Computed values

PBEsol on HSE06 geometries gives Mo at an interstitial site (Mo<sub>i</sub>) in wurtzite gallium nitride in P6<sub>3</sub>mc (charge +1, spin 1/2, about C3v symmetry, nucleus: Ga with 4 N at 1.93 to 1.96 Å, 3.85 Å from the atom with the most spin, mean of 3 alike) a ⁶⁹Ga quadrupolar coupling constant C<sub>Q</sub> of 6.86 MHz and a site spin magnetisation (Voronoi-cell integration) of 0.002 electrons. PBEsol on HSE06 geometries gives a substitutional Hf impurity at the Ga site adjacent to a substitutional Zn impurity at the Ga site (HfGa–ZnGa) in beta-gallium oxide in C2/m (charge +1, spin 1/2, on the Ga site with 4 O at a mean 1.84 Å and the Ga site with 6 O at a mean 2.00 Å, about C1 symmetry, nucleus: Ga with 4 O at 1.82 to 1.87 Å, 3.19 Å from the atom with the most spin) (remark: the sign means little, as η is near 1) a ⁶⁹Ga quadrupolar coupling constant C<sub>Q</sub> of 18.6 MHz.